Computed values

When monoclinic Ag-Cd-Bi compound AgCdBi (space group #12) is calculated with r2SCAN, the mean bond length between the Cd site and its 8 nearest neighbours is 2.965 Å.